First-principles data

TiAl3-type Ga3Hf
functional: PBEsol + spin-orbit coupling
highest phonon energy ħω_max: 29 meV

Li3Zn2Sn4 [P63/mmc], holes
functional: HSE06 + spin-orbit coupling
thermopower at 600 K for a doping level of 1e+18 cm⁻³: 13 uV/K
thermopower at 600 K for a doping level of 1e+19 cm⁻³: 13 uV/K
thermopower at 600 K for a doping level of 1e+20 cm⁻³: 13 uV/K
thermopower at 600 K for a doping level of 1e+21 cm⁻³: 18 uV/K

B3AsO6 [C2]
functional: r2SCAN
highest longitudinal-optic (LO) polar mode frequency: 1542 cm^-1

CrAl3O6 [Pc], 300 K
functional: r2SCAN+U
50% quantile of the κL-weighted phonon frequency distribution for a 100 nm grain size: 170 cm^-1
90% quantile of the κL-weighted phonon frequency distribution for a 100 nm grain size: 356 cm^-1

VSrKO4 [P212121], 300 K
functional: r2SCAN
median free path ℓ of the phonons that carry heat: 8.4 nm
median vg of heat-carrying phonons: 2.7 km s⁻¹
median lifetime of heat-carrying phonons: 3.1 ps

Ti3WN4 [Pm-3m], N 1s core level, reference: TiN, in space group 225
functional: r2SCAN
core-level binding energy referenced to the Fermi level: 397.57 eV
core-electron binding energy shift (ΔCEBE): 0.40 eV
initial-state term of the binding energy shift ΔEB: 0.46 eV
screening correction to the initial-state core-level shift: -0.06 eV

LaCu3Fe4O12 [Im-3]
functional: r2SCAN+U and HSE06
strongest IR peak position: 473 cm^-1
intensity of the strongest infrared line: 11227 km/mol
total IR intensity: 19358 km/mol
highest longitudinal-optic (LO) polar mode frequency: 642 cm^-1

VBr3 [P-1]
functional: r2SCAN+U+rVV10 and HSE06
low-frequency dielectric constant: 6.4